Q: What does HSE06 give for Ru2Pt [P63/mmc]?
A: The calculated energy gap is 0.0 eV.

Q: What does HSE06 give for trigonal ordered MgSe$_{0.5}$Te$_{0.5}$ [P3m1, No. 156] (-1.5% biaxial strain in the (0001) plane)?
A: The calculated energy gap is 2.6 eV.

Task: estimate the PBEsol result for cubic AgBC$_{4}$N$_{4}$ [P-43m, No. 215] (+2.25% uniaxial strain along [111]).
Answer: calculated energy gap 4.2 eV

Task: estimate the r²SCAN+D3(BJ)-ATM+SOC result for CaRh3InGe [P-6m2].
Answer: calculated energy gap 0.0 eV

Q: What does HSE06 give for rhombohedral TlBiF$_{4}$ [R-3m, No. 166]?
A: The calculated energy gap is 5.0 eV.

Task: estimate the HSE06 result for cubic IrGa$_{2}$ [Fm-3m, No. 225].
Answer: calculated energy gap 0.0 eV

Task: estimate the HISS result for Ga6PAs4Sb [P3m1].
Answer: calculated energy gap 0.7 eV

Q: What does r²SCAN+D3(BJ)-ATM give for NaAg2ScCl6 [R-3]?
A: The calculated energy gap is 3.3 eV.

Task: estimate the HSE06 result for monoclinic Zr$_{2}$InAs [Cm, No. 8].
Answer: calculated energy gap 0.0 eV

Q: What does HSE06 give for monoclinic Ba$_{2}$Sc$_{2}$O$_{5}$ [C2/m, No. 12] (on the lattice of Ba2In2O5)?
A: The calculated energy gap is 5.1 eV.

Q: What does LDA give for orthorhombic RhAs [Pnma, No. 62]?
A: The calculated energy gap is 0.0 eV.
Measurements on it find a band gap of 0 eV (B31, a metal, no gap).

Task: estimate the SCAN result for cubic LiZrPdGa [F-43m, No. 216] (on the lattice of LiZrPdAl).
Answer: calculated energy gap 1.0 eV